DFT results

formula	case	functional	remark	result
freestanding ZrO₂ membrane with (100) faces and 12 cation layers, derived from the antipolar orthorhombic Pbca polymorph	indices in the a, b, c = 10.1, 5.3, 5.1 Å setting, adsorbate-free	one-shot HSE06 on r2SCAN+rVV10 orbitals and geometries	not checked against measurements; the k-mesh can miss a band edge	electron affinity (from the bulk band edge, mean of both faces) 2.90 eV
free-standing Hf₀.₅Zr₀.₅O₂ slab (parent phase: monoclinic P21/c, orientation: (001), cation layers: 6)	layered Hf/Zr ordering, 1 adsorbed HCl per face, 27 Å² surface cell	HSE06 on r2SCAN+rVV10 geometries	not checked against measurements; sensitive to the arrangement of H; the k-mesh can miss a band edge	electron affinity (from the bulk band edge, face with the higher vacuum level) 3.46 eV; electron affinity (from the bulk band edge, face with the lower vacuum level) 2.76 eV
substrate-free film of 10 cation layers cut parallel to (112̄0) from a wurtzite-type ZnO crystal (P63mc)	relaxed in-plane lattice parameters, as-cut surface areas, clean surfaces	r2SCAN+rVV10	not checked against measurements; the k-mesh can miss a band edge	electron affinity (from the bulk band edge, mean of both faces) 5.07 eV
a free-standing (101) film of 8 cation layers cut from non-polar orthorhombic (Pbcn) HfO2	indexed on a 4.9 × 5.7 × 5.2 Å cell, bare	one-shot HSE06 on r2SCAN+rVV10 orbitals and geometries	not checked against measurements; the k-mesh can miss a band edge	electron affinity (from the bulk band edge, mean of both faces) 1.35 eV
a free-standing (100) film of 6 cation layers cut from brookite (Pbca) TiO2	indexed on a 9.2 × 5.4 × 5.1 Å cell, with 1 × (O added as a peroxide) on each face per 28 Å² cell	r2SCAN+rVV10	not checked against measurements; the k-mesh can miss a band edge	electron affinity (from the bulk band edge, mean of both faces) 5.38 eV
a free-standing (110) film of 10 cation layers cut from rock salt (Fm-3m) MgO	2×2 cell, with 2 HCl taken up on each face per 50 Å² cell	one-shot HSE06 on r2SCAN+rVV10 orbitals and geometries	not checked against measurements; sensitive to the arrangement of H; the k-mesh can miss a band edge	electron affinity (from the bulk band edge, mean of both faces) 2.16 eV
substrate-free film of 16 cation layers cut parallel to (112̄0) from a wurtzite-type AlN crystal (P63mc)	zero adsorbate coverage	one-shot HSE06 on r2SCAN+rVV10 orbitals and geometries	not checked against measurements; the k-mesh can miss a band edge	electron affinity (from the bulk band edge, mean of both faces) 1.19 eV